Simulation summary

* trigonal AgCsGeF₆ [P312]: PBEsol+D3 elastic stiffness coefficient c33 21.78 GPa, elastic stiffness coefficient c44 15.72 GPa, Poisson's ratio (Voigt–Reuss–Hill average) 0.364, longitudinal sound velocity vl (polycrystalline) 3.123 km s⁻¹, polycrystalline transverse sound velocity 1.444 km s⁻¹, elastic Debye temperature θD 182.6 K
* tetragonal Pd₄OsSc₅ [P4/mmm]: r2SCAN elastic stiffness coefficient c33 188.0 GPa, elastic stiffness coefficient c44 50.65 GPa, Poisson's ratio (Voigt–Reuss–Hill average) 0.325, longitudinal sound velocity vl (polycrystalline) 4.990 km s⁻¹, polycrystalline transverse sound velocity 2.543 km s⁻¹, elastic Debye temperature θD 326.5 K